Q: What does r²SCAN give for hexagonal FeGe in P6/mmm (spins alternating (0001) planes) (remark: doubtful: it includes the strain energy of another functional's geometry)?
A: The relative energy vs. the run started from ferromagnetic order is -6.39 meV per Fe atom.

Task: estimate the BLYP result for FePd2Pt intermetallic in Fmmm, No. 69 (spins alternating (100) planes) (remark: doubtful: it includes the strain energy of another functional's geometry).
Answer: relative energy vs. the run started from ferromagnetic order 70.22 meV per Fe atom

Q: What does vdW-DF-cx give for NaLiFe2F6 in Amm2 (no spin)?
A: The relative energy vs. the run started from ferromagnetic order is 1367 meV per Fe atom.

Q: What does r²SCAN give for BiFePbBaO6 in F-43m, No. 216 (spins alternating (001) planes) (remark: doubtful: it includes the strain energy of another functional's geometry)?
A: The relative energy vs. the run started from ferromagnetic order is -126.2 meV per Fe atom.

Q: What does PW91 give for YFeAsS in P4/nmm, No. 129 (spins alternating (110) planes) (remark: doubtful: it includes the strain energy of another functional's geometry)?
A: The relative energy vs. the run started from ferromagnetic order is -100.3 meV per Fe atom.

Q: What does GGA-PBEsol give for the lanthanum bismuth iron oxide LaBiFe2O6 in R32, No. 155 (spins alternating (0001) planes) (remark: doubtful)?
A: The relative energy vs. the run started from ferromagnetic order is 32.91 meV per Fe atom.

Task: estimate the LDA result for ZrFe4Al8 intermetallic in I4/mmm, No. 139 (no spin) (remark: doubtful: it includes the strain energy of another functional's geometry).
Answer: relative energy vs. the run started from ferromagnetic order 113.1 meV per Fe atom

Q: What does GGA-PBEsol give for Li2Fe2PAs in P4mm (no spin) (remark: doubtful: it includes the strain energy of another functional's geometry)?
A: The relative energy vs. the run started from ferromagnetic order is -0.46 meV per Fe atom.

Q: What does LDA give for SrZrFe4 intermetallic in F-43m, No. 216 (no spin) (remark: doubtful: it includes the strain energy of another functional's geometry)?
A: The relative energy vs. the run started from ferromagnetic order is 98.07 meV per Fe atom.

Q: What does GGA-PBE give for lanthanum orthoferrite in R-3c, No. 167 (spins alternating (0001) planes) (remark: doubtful: it includes the strain energy of another functional's geometry)?
A: The relative energy vs. the run started from ferromagnetic order is -260.5 meV per Fe atom.

Task: estimate the LDA result for triiron tetraselenide in C2/m, No. 12 (no spin) (remark: doubtful: it includes the strain energy of another functional's geometry).
Answer: relative energy vs. the run started from ferromagnetic order -40.37 meV per Fe atom

Task: estimate the GGA-PBEsol result for Pb2FeNbO6 in Pmm2 (no spin).
Answer: relative energy vs. the run started from ferromagnetic order 597.5 meV per Fe atom

Task: estimate the PBE+U result for NaFeF3 in Cmcm (no spin) (remark: doubtful: it includes the strain energy of another functional's geometry).
Answer: relative energy vs. the run started from ferromagnetic order 2129 meV per Fe atom

Task: estimate the LAK result for D019 SnFe3 in P6_3/mmc, No. 194 (spins alternating (0001) planes) (remark: doubtful: it includes the strain energy of another functional's geometry).
Answer: relative energy vs. the run started from ferromagnetic order 291.7 meV per Fe atom

Q: What does r²SCAN give for Ba2FeNbO6 in P4/mmm (spins alternating (110) planes) (remark: doubtful: it includes the strain energy of another functional's geometry)?
A: The relative energy vs. the run started from ferromagnetic order is -215.0 meV per Fe atom.

Q: What does r²SCAN give for NbFeAs2Cl2 in P-6m2, No. 187 (spins alternating (0001) planes) (remark: doubtful: it includes the strain energy of another functional's geometry)?
A: The relative energy vs. the run started from ferromagnetic order is -9.90 meV per Fe atom.

Q: What does GGA-PBE give for L12 PdFe3 (no spin) (remark: doubtful)?
A: The relative energy vs. the run started from ferromagnetic order is 360.5 meV per Fe atom.

Q: What does LDA (VWN) give for D03 GaFe3 (spins alternating (110) planes) (remark: doubtful: it includes the strain energy of another functional's geometry)?
A: The relative energy vs. the run started from ferromagnetic order is 65.03 meV per Fe atom.

Q: What does TPSS give for mu-phase Fe6Ta7 (no spin) (remark: doubtful: it includes the strain energy of another functional's geometry)?
A: The relative energy vs. the run started from ferromagnetic order is 93.83 meV per Fe atom.

Task: estimate the MS2 result for ScBiFe2O6 in R3 (no spin) (remark: doubtful: it includes the strain energy of another functional's geometry).
Answer: relative energy vs. the run started from ferromagnetic order 60.39 meV per Fe atom

Q: What does WC give for the iron gallium boride Fe3GaB in Pm-3m, No. 221 (spins alternating (111) planes) (remark: doubtful: it includes the strain energy of another functional's geometry)?
A: The relative energy vs. the run started from ferromagnetic order is 54.85 meV per Fe atom.

Task: estimate the GGA-PBE result for cubic perovskite strontium ferrate(IV) (spins alternating (111) planes) (remark: doubtful).
Answer: relative energy vs. the run started from ferromagnetic order 253.6 meV per Fe atom

Task: estimate the r2SCAN+rVV10 result for the iron niobium telluride FeNbTe3 in P2_1/m, No. 11 (no spin) (remark: doubtful: it includes the strain energy of another functional's geometry).
Answer: relative energy vs. the run started from ferromagnetic order 760.2 meV per Fe atom

Q: What does GGA-PBEsol give for Fe2PtPd intermetallic in P4/mmm, No. 123 (no spin) (remark: doubtful: it includes the strain energy of another functional's geometry)?
A: The relative energy vs. the run started from ferromagnetic order is 624.8 meV per Fe atom.